{"compound": "GeO2(10-11) (P3_121) on a HfO2(100) (P4_2/nmc) substrate", "method": "r2SCAN+rVV10", "work of separation per unit area [J/m^2]": 1.47}
{"compound": "P3221 SiO2(10-10) on Fm-3m ZrO2(110)", "method": "r2SCAN+rVV10", "work of separation per unit area [J/m^2]": 2.58}
{"compound": "Al(111)/LiAlO2(100)", "method": "r2SCAN+rVV10", "remark": "this method failed a lab check: a work of adhesion's change between two substrates", "interface separation energy [J/m^2]": 0.84, "adhesion work (no more than twice the surface energy of the metal) [J/m^2]": 0.84, "angle of contact [deg]": 101}
{"compound": "CoGe(001) (C2/m) on an AlGaAs2(001) (P-4m2) [zincblende (100)] substrate", "method": "r2SCAN+rVV10", "remark": "this method failed a lab check: work of separation", "work of separation per unit area [J/m^2]": 2.15}
{"compound": "CdF2(110) (Fm-3m) on a SrBi2Ta2O9(100) (Cmc2_1) substrate", "method": "r2SCAN+rVV10", "work of separation per unit area [J/m^2]": 0.83, "interface dipole Δ [eV]": 0.94}
{"compound": "Nb4O5(201) (P4_2/nmc) on a TlInS2(0001) (P6_3/mmc) substrate", "method": "r2SCAN+rVV10", "remark": "this method failed a lab check: work of separation", "work of separation per unit area [J/m^2]": 0.33}
{"compound": "NbAs(001) (I4_1md) on a Ge2ON2(010) (Cmc2_1) substrate", "method": "r2SCAN+rVV10", "remark": "this method failed a lab check: work of separation", "work of separation per unit area [J/m^2]": 2.08}
{"compound": "NdTe(100) (Fm-3m) on a SiO2(001) (P4_12_12) substrate", "method": "r2SCAN+rVV10", "remark": "this method failed a lab check: work of separation", "work of separation per unit area [J/m^2]": 0.50}